Q: What does ωB97X-D3(BJ) give for gaseous IrCl(PF3)2⁻ (doublet, anion of: chlorobis(trifluorophosphine)iridium)?
A: The Hirshfeld charge on the Ir atom is -0.23 e, the Hirshfeld charge on the Cl atom is -0.39 e, the Hirshfeld charge on each trifluorophosphine ligand is -0.19 e, the Hirshfeld spin population on the Ir atom is 0.58, the Hirshfeld spin population on the Cl atom is 0.10 and the Hirshfeld spin population on each trifluorophosphine ligand is 0.16.

Q: What does ωB97X-D3(BJ) give for gaseous Ir(MeCp)(C4H6) (name: (butadiene)(methylcyclopentadienyl)iridium)?
A: The Hirshfeld charge on the Ir atom is 0.15 e, the Hirshfeld charge on the methylcyclopentadienyl ligand is 0.00 e and the Hirshfeld charge on the butadiene ligand is -0.16 e.

Q: What does ωB97X-D3(BJ) give for gaseous IrH⁻ (doublet, anion of: iridium monohydride)?
A: The Hirshfeld charge on the Ir atom is -0.86 e, the Hirshfeld charge on the H atom is -0.14 e, the Hirshfeld spin population on the Ir atom is 1.01 and the Hirshfeld spin population on the H atom is -0.01.

Task: estimate the ωB97X-D3(BJ) result for gaseous IrMe(CO)3 (name: tricarbonyl(methyl)iridium).
Answer: Hirshfeld charge on the Ir atom 0.01 e, Hirshfeld charge on the methyl ligand -0.16 e, least positive Hirshfeld charge on one carbonyl ligand -0.02 e and most positive Hirshfeld charge on one carbonyl ligand 0.08 e

Task: estimate the ωB97X-D3(BJ) result for gaseous IrH(PF3)2⁻ (doublet, anion of: hydridobis(trifluorophosphine)iridium).
Answer: Hirshfeld charge on the Ir atom -0.39 e, Hirshfeld charge on the H atom -0.16 e, least positive Hirshfeld charge on one trifluorophosphine ligand -0.24 e, most positive Hirshfeld charge on one trifluorophosphine ligand -0.20 e, Hirshfeld spin population on the Ir atom 0.68 and Hirshfeld spin population on the H atom 0.05

Task: estimate the ωB97X-D3(BJ) result for gaseous IrOF4⁺ (singlet, cation of: tetrafluorooxoiridium).
Answer: Hirshfeld charge on the Ir atom 1.11 e, Hirshfeld charge on the O atom 0.09 e and Hirshfeld charge on each F atom -0.05 e

Task: estimate the ωB97X-D3(BJ) result for gaseous IrHCl2⁺ (quartet, cation of: dichlorohydridoiridium).
Answer: Hirshfeld charge on the Ir atom 0.65 e, Hirshfeld charge on the H atom 0.10 e, Hirshfeld charge on each Cl atom 0.12 e, Hirshfeld spin population on the Ir atom 2.05, Hirshfeld spin population on the H atom -0.01 and Hirshfeld spin population on each Cl atom 0.48

Task: estimate the ωB97X-D3(BJ) result for gaseous IrOCl⁺ (doublet, cation of: chlorooxoiridium).
Answer: Hirshfeld charge on the Ir atom 0.80 e, Hirshfeld charge on the O atom 0.02 e, Hirshfeld charge on the Cl atom 0.18 e, Hirshfeld spin population on the Ir atom 0.81, Hirshfeld spin population on the O atom 0.24 and Hirshfeld spin population on the Cl atom -0.05